DFT results

Within r²SCAN, an In atom (with a share of the trapped electrons; neighbours O at 2.04, 2.14, 2.32 and 2.46 Å; nearest metal In at 2.84 Å; 3.39 Å from the defect) at interstitial H (charge -1; as a hydroxyl; nearest metals Ga at 2.3 Å, Ga at 2.3 Å, Zn at 2.4 Å, Zn at 2.5 Å and In at 3.2 Å) in amorphous InGaZnO4 (cooled at 270 K/ps) (remark: a learned potential made the glass; metals trap two of the electrons, and in HSE06 such forms are almost never as stable as charge +1; includes a lasting rearrangement of the glass) is found to have a change in s-orbital occupation in the atomic sphere relative to the same atom in the defect-free structure of 0.17.